Au2 La2 Ni15 [R-3m, No. 166]; r2SCAN; mean Bader basin volume (La): 18.9 Å³; mean Bader basin volume (Ni): 12.2 Å³; mean Bader basin volume (Au): 17.2 Å³
YBiPdSe3 [Cmcm]; r2SCAN+rVV10; resistivity times mean free path along worst axis: 688 ×10⁻¹⁶ Ω m²
Cu1 Si1 Zr1 [Pnma, No. 62]; r2SCAN; states at the Fermi level: 0.39 per eV per atom
C9H16N2O7S [P21]; HSE06; computed band gap: 4.9 eV
Ca1 Cs3 Cu2 F9 [P-3m1, No. 164]; r2SCAN; site moments (Cu): 0.77 μB
Ba3 Ga1 In2 Sr3 [P-62m, No. 189]; r2SCAN; site moments (Ba): 0.08 μB; site moments (In): 0.26 μB; site moments (Ga): 0.31 μB
TlIn2AcI6 [R3]; r2SCAN+rVV10; electrons per atom (filled shells, Tl 6s): 2.0; band centre from the valence band top (filled shells, Tl 6s): -4.57 eV; electrons per atom (filled shells, Tl 6p): 0.9; electrons per atom (filled shells, In 5s): 2.0; band centre from the valence band top (filled shells, In 5s): -2.72 eV; electrons per atom (filled shells, In 5p): 0.9
Ca2 In1 [Pnma, No. 62]; r2SCAN; wavelength (dip in reflectance): 610 nm; reflectance (dip in reflectance): 56 %